pristine RuAl (110) facet, surface Ru atom (bonded to 6 Al and 4 Ru, and to O and N of the adsorbate; 0.1 Å above the adsorbate-free surface's top heavy atom) beside intact adsorbed Co(CO)3(NO), areal coverage of 1.00 per square nanometer | PBEsol ΔSCF on r²SCAN+rVV10 geometries (remark: its lab check passed, but had no case like this; at best metastable, as a reacted form is lower) | Ru 3d5/2 CLS relative to the substrate component: 0.44 eV